DFT results

[RPBE] hcp Co (P63/mmc), Cu migration by the vacancy mechanism, path: the lowest for long-range travel, on Co's site, paired with a vacancy of Co (remark: a rival form or path lies close; this method missed its lab check): migration volume (positive if pressure raises the barrier) = 1.8 Å³, slope of the migration barrier with tensile biaxial strain in the (001) plane = -52 meV/%, slope of the migration barrier with tensile strain under uniaxial stress along [100] (minimum over orientations) = -41 meV/%, slope of the migration barrier with tensile strain under uniaxial stress along [100] (maximum over orientations) = 37 meV/%
[PBE0-D3(BJ)] gas-phase reaction Sn(OtBu)4 + H2S → Sn(OtBu)3(SH) + tBuOH (remark: not checked against measurements; the barrier from the reactants' complex may be much higher): activation enthalpy at 298 K (one step, from separated reactants) = 15.5 kJ/mol, activation entropy at 298 K and 1 bar (one step, from separated reactants) = -159 J/(mol K)
[HSE06] LiPt (P6̄m2) (remark: not checked against measurements): product ρλ of resistivity and mean free path (constant mean free path, along a) = 7.13 ×10⁻¹⁶ Ω m², product ρλ of resistivity and mean free path (constant mean free path, along c) = 32.1 ×10⁻¹⁶ Ω m², product ρλ of resistivity and mean free path (constant mean free path, averaged over directions) = 9.62 ×10⁻¹⁶ Ω m²
[r2SCAN+rVV10] amorphous SiO2 with 4.1 OH per nm², reaction [C2H3O2]* + Ru(acac)2(CO)2 → [C2H3O2]Ru(acac)2(CO)* + CO (Ru(acac)2(CO)2 = bis(acetylacetonato)dicarbonylruthenium) at a full inhibitor layer of acetic acid (bound by AcOH + OH* → C2H3O2* + H2O; 3.4 per nm²), less one molecule per cell,, 1.45 nm² cell (remark: an unconfirmed saddle; one patch of a glass that a learned potential made; the slab has a lower form): Bader charge of the reacting O atom at the transition state = -1.20 e, Bader charge of the reacting Ru atom at the transition state = 1.41 e, Bader charge of the reacting C atom at the transition state = 1.19 e